Simulation summary

Formula  Symmetry  System  Method  Remark  E$_{f}$ [eV]
Zn$_{7}$MgS$_{5}$Se$_{3}$  Cm  neutral sulfur vacancy (site 5 of 5), relative to the pure elements, supercell of 32 atoms  DFT-HSE06  doubtful: it includes the strain energy of another functional's geometry  3.92
SnGeSi$_{4}$  P-3m1  neutral antisite silicon on the tin sublattice, relative to the pure elements, supercell of 36 atoms  optB86b-vdW  doubtful: it includes the strain energy of another functional's geometry  -0.61
Ga$_{3}$BNP$_{3}$  Amm2  neutral gallium vacancy (next to 1 N), relative to the pure elements, supercell of 32 atoms  DFT-PBEsol  -  3.26
Ga$_{6}$CuPd$_{5}$  C2/m  neutral gallium vacancy (8-fold site), relative to the pure elements, supercell of 36 atoms  DFT-HSE06  doubtful: it includes the strain energy of another functional's geometry  0.15
Zn$_{4}$RhSc  F-43m  neutral rhodium vacancy, relative to the pure elements, supercell of 24 atoms  DFT-PBEsol  doubtful  3.59
AlCo$_{2}$Hf  Fm-3m  neutral antisite cobalt on the aluminum sublattice, relative to the pure elements, supercell of 32 atoms  MACE-MPA-0 (machine-learned potential)  -  2.14
Al$_{2}$CuRh$_{3}$  P4/mmm  neutral rhodium vacancy (14-fold site), relative to the pure elements, supercell of 24 atoms  AM05  doubtful: it includes the strain energy of another functional's geometry  2.30
Ga$_{3}$NiSc$_{3}$Si$_{2}$  P31m  neutral antisite nickel on the silicon sublattice, relative to the pure elements, supercell of 27 atoms  PET-OMat-S (machine-learned potential)  -  -0.09
Ag7Cu  P4/mmm  neutral Ag vacancy (site 2 of 4), 32-atom cell, Cu-rich  DFT-r2SCAN  -  0.85
Ga$_{4}$Pd$_{6}$Y  P-6m2  neutral antisite yttrium on the palladium sublattice (4-fold site), relative to the pure elements, supercell of 33 atoms  AM05  doubtful: it includes the strain energy of another functional's geometry  1.31
Al$_{2}$GaSc$_{2}$N$_{5}$  R3m  neutral scandium vacancy (site 2 of 2), relative to the pure elements, supercell of 40 atoms  optB88-vdW  doubtful: it includes the strain energy of another functional's geometry  8.42
Pd2SnSe3  P-3  neutral Se vacancy, 36-atom cell, from the pure elements  mBEEF  doubtful: it includes the strain energy of another functional's geometry  1.02
In$_{2}$Y$_{6}$NO  Fm-3m  neutral yttrium vacancy, relative to the pure elements, supercell of 40 atoms  DFT-HSE06  doubtful: it includes the strain energy of another functional's geometry  1.27
Al$_{4}$CoRhRu$_{2}$  R-3m  neutral antisite aluminum on the rhodium sublattice, relative to the pure elements, supercell of 32 atoms  r²SCAN+rVV10  doubtful: it includes the strain energy of another functional's geometry  1.75
Nb$_{5}$B$_{2}$As  Fmmm  neutral antisite boron on the arsenic sublattice, relative to the pure elements, supercell of 32 atoms  DFT-HSE06  doubtful: it includes the strain energy of another functional's geometry  1.78
Zr$_{3}$Ni$_{2}$Ge$_{4}$  C2/m  neutral germanium vacancy (3-fold site), relative to the pure elements, supercell of 27 atoms  DFT-PBEsol  -  2.76